Computed values

rMS-RPBEl run on ScLiK2I2Br4 [#87], biaxially strained by +1.5% in the (110) plane finished: calculated VBM–CBM gap = 3.33 eV